DFT results

## TiVS4 (P2/m)
DFT (LDA) results
density of states within about 0.2 eV of the Fermi level: 0.583 states/eV per atom

## SnLa2 (P63/mmc, No. 194)
optB88-vdW results
density of states within about 0.2 eV of the Fermi level: 1.740 states/eV per atom